crystal	space group	case	functional	remark	top zone-centre optical mode [cm-1]
In3Al2As5	R3m, #160	uniaxial strain ∥ [0001]: +1.5%	MACE-MPA-0 (machine-learned potential)	without LO-TO splitting	327
Pt2Ge	I4/mmm, #139	-	DFT (r2SCAN)	without LO-TO splitting	224
Ru3Pt2Ni	P4/mmm, #123	biaxial ε∥ = +1.5%, (100) plane	DFT (PBEsol)	without LO-TO splitting	236
Ti3Zn2Ga	P4/mmm	+1.5% biaxial strain in the (001) plane	hybrid DFT (HSE06)	without LO-TO splitting	249
LaScCu2O2Te2	P4mm, #99	-	MACE-MPA-0 (machine-learned potential)	without LO-TO splitting	427
SrMg5Bi4	P-3m1, #164	-	PET-OMat-S+D3(BJ) (machine-learned potential)	without LO-TO splitting	234
VTi2W3	P4/mmm	-	DFT (r2SCAN)	without LO-TO splitting	274
D022 Pd3In	-	biaxial ε∥ = +2%, (110) plane	PET-OMAD-S (machine-learned potential)	without LO-TO splitting	192
Ba2In	I4/mcm, #140	-	DFT (PBEsol)	without LO-TO splitting	94
Rh8PdPt	P4/m, #83	-	hybrid DFT (HSE06)	without LO-TO splitting	239
D022 VAl3	-	uniaxial strain ∥ [100]: +0.8%	hybrid DFT (HSE06)	without LO-TO splitting	396
Ta5MoN6	P-62m, #189	-	PET-OMat-S (machine-learned potential)	without LO-TO splitting	606
LN-type ZnSnO3	-	-	DFT (r2SCAN)	without LO-TO splitting	701
Pt3Cu2	R-3m, #166	4 GPa	DFT (r2SCAN)	without LO-TO splitting	251
Sc4HfTiIr6	C2/m, #12	biaxial ε∥ = -0.5%, (100) plane	DFT (PBEsol)	without LO-TO splitting	298
GaAl6P4As3	R3m	-	PET-OMat-S (machine-learned potential)	without LO-TO splitting	451
CuInSn	Ima2, #46	-	DFT (PBEsol)	without LO-TO splitting	161
TaNb2Rh3	P4/mmm, #123	-	DFT (r2SCAN)	without LO-TO splitting	217
Ta3V2W	Cmmm, #65	in the unit cell of Ta3Nb2W	PET-MAD-S 1.6 (machine-learned potential)	without LO-TO splitting	221
D03 Cu3Al	-	-	DFT (LDA)	without LO-TO splitting	331
LaCu2GeSi	I4mm, #107	-	HISS	without LO-TO splitting	327
BeHgCdS3	Imm2, #44	-	DFT (PBEsol)	without LO-TO splitting	514
CuSbSiTe4	I-4, #82	-	DFT (LDA)	without LO-TO splitting	349
Li2AgIrCl6	P-3m1, #164	-	DFT (r2SCAN)	without LO-TO splitting	343
La2TiNbGe2	P-4m2, #115	-	PET-OMat-S (machine-learned potential)	without LO-TO splitting	248
Lu2MnCo2	Immm, #71	-	MACE-MPA-0 (machine-learned potential)	without LO-TO splitting	208
SrBrI	C2/m, #12	-	r2SCAN+rVV10	without LO-TO splitting	155
SnGe5	P3m1, #156	-	DFT (r2SCAN)	without LO-TO splitting	282
YRu2P2	I4/mmm	on the lattice of ScRu2P2	hybrid DFT (HSE06)	without LO-TO splitting	513
Ti6InGe	P-6m2, #187	-	MACE-MPA-0 (machine-learned potential)	without LO-TO splitting	223
orthorhombic SrZrO3	Pnma, #62	-	DFT (PBEsol)	without LO-TO splitting	776
CaPb3Se4	Cmmm, #65	-	DFT (r2SCAN)	without LO-TO splitting	176